First-principles data

PbZrO3 (space group R-3); r2SCAN+rVV10; average Bader charge of Pb 1.35 e; average Bader charge of Zr 2.64 e; average Bader charge of O -1.33 e
TaMnRh2 (space group I4/mmm); r2SCAN meta-GGA; magnetic moment 0.00 μB/atom
Ti2Mo2Rh (space group I4/mmm); r2SCAN meta-GGA; principal component of the electric field gradient at the titanium site -0.15 ×10²¹ V/m²; asymmetry parameter of the electric field gradient at Ti 0.00; Ti NQCC (absolute value) 0.923 MHz; highest pure quadrupole resonance frequency of titanium 0.198 MHz; principal component of the electric field gradient at the molybdenum site 3.86 ×10²¹ V/m²; asymmetry parameter of the electric field gradient at Mo 0.00
CaNp2Cl8 (space group C2/m); r2SCAN+rVV10; electron effective mass parallel to the layers 29 m_0; m*_DOS (electrons) 20 m_0; effective density of states for electrons at room temperature 2.2e+21 cm^-3; energy offset of the next same-spin conduction band 0.00 eV; effective hole mass 10 m_0; mh* (∥ layers) 7.0 m_0
Rb2ZnNp3O12 (space group C2/m); r2SCAN meta-GGA; me* along b 20 m_0
TiZnSn (space group Amm2); r2SCAN meta-GGA; elastic shear modulus 52.7 GPa; Young's modulus 135 GPa; lateral contraction ratio ν 0.28; crystallographic density Dx 7.26 g cm⁻³; K 101 GPa; universal anisotropy index (5G_V/GR + KV/KR − 6) 0.15
Gd5Pd2O12 (space group C2/m); r2SCAN meta-GGA; average QTAIM atomic volume of Gd 14.6 Å3; average QTAIM atomic volume of Pd 10.5 Å3; average QTAIM atomic volume of O 13.7 Å3
SrY4Al5 (space group P4/mmm); r2SCAN meta-GGA; width of the hyperbolic region 0.00 eV; interband ε2 averaged over 800–2500 nm 25
ZnSnF4 (space group C2/c); r2SCAN meta-GGA; effective mass of electrons 1.50 m_0
YTiSbO6 (space group P312); r2SCAN meta-GGA; theoretical Eg^dir (with SOC) 3.55 eV
NiAu2Bi4 (space group R-3m); r2SCAN+rVV10; average Bader charge of Ni -0.17 e; average Bader charge of Au -0.63 e; average Bader charge of Bi 0.36 e
VMoPd (space group P4/nmm); r2SCAN meta-GGA; saturation magnetic polarisation Js 0.067 T; spin polarization P at the Fermi energy 37 %
Y6Ge2SiSe3 (space group C2/m); r2SCAN+rVV10; occupied Si 3p band center relative to the Fermi level -1.36 eV; per-atom electron population of the occupied Se(4p) states 4.7; occupied Se 4p band center relative to the Fermi level -4.04 eV
Mn2Rh3Ga (space group Cmmm); r2SCAN meta-GGA; per-atom electron population of the occupied Ga(4p) states 2.3; occupied Ga 4p band center relative to the Fermi level -3.86 eV
SrLa5Se8 (space group I-4); r2SCAN+rVV10; per-atom electron population of the occupied La(5d) states 1.8; per-atom electron population of the occupied La(4f) states 0.2; occupied La 4f band center relative to the Fermi level -3.16 eV; per-atom electron population of the occupied Se(4p) states 4.6; occupied Se 4p band center relative to the Fermi level -4.24 eV
W2Rh3Ir3 (space group Amm2); r2SCAN meta-GGA; average QTAIM atomic volume of W 12.5 Å3; average QTAIM atomic volume of Rh 14.0 Å3; average QTAIM atomic volume of Ir 15.7 Å3
La10Os2I15 (space group P-1); r2SCAN+rVV10; average Bader charge of La 1.54 e; average Bader charge of Os -2.46 e; average Bader charge of I -0.70 e
In6Sn2Bi (space group C2/c); r2SCAN meta-GGA; average volume per atom 28.1 A^3/atom
Y2Al3Si (space group Pmm2); r2SCAN meta-GGA; elastic shear modulus 50.2 GPa; Young's modulus 123 GPa; lateral contraction ratio ν 0.22; crystallographic density Dx 3.77 g cm⁻³; K 63.7 GPa; universal anisotropy index (5G_V/GR + KV/KR − 6) 1.9
Hf3Co2Ga4 (space group P-6); r2SCAN meta-GGA; C11 240 GPa; C12 88.0 GPa; C13 121 GPa; C33 201 GPa; C44 109 GPa
NbCoAu (space group Cmcm); r2SCAN meta-GGA; density of states at the Fermi level 0.53 per eV per atom
RbFeNbSe3 (space group P21/m); r2SCAN meta-GGA; theoretical bandgap 0.28 eV
RbK2ZnCl5 (space group I4/mcm); r2SCAN+rVV10; m*_DOS (electrons) 0.47 m_0; effective density of states for electrons at room temperature 8.2e+18 cm^-3; energy of the next conduction band above the lowest one 1.34 eV; effective hole mass 4.7 m_0; density of states effective mass of holes 3.7 m_0; Nv at room temperature 1.8e+20 cm^-3
Sr2Ni3Ge5 (space group Ibam); r2SCAN meta-GGA; shortest Ni–Ge bond length 2.40 Å; shortest Sr–Ge bond length 3.04 Å